First-principles data

Q: What does r²SCAN+rVV10 give for a surface Cu atom (bonded to 9 Cu, and to I of the adsorbate; level with the adsorbate-free surface's top heavy atom; one of 8 alike) beside reacted InI3 (split into In (on Cu) and 3 × I (on Cu)) on adsorbate-free Cu (111) facet (coverage 1.14 per nm²) (remark: other products may be lower)?
A: The smallest bond length d(Cu–Cu) is 2.48 Å, the maximum bond distance r_max(Cu–Cu) is 2.56 Å and the d(Cu–I_ads) is 2.70 Å.